Simulation summary

Formula	Symmetry	Functional	Computed band gap [eV]
ZnY3C	Pm-3m	HSE06	0.00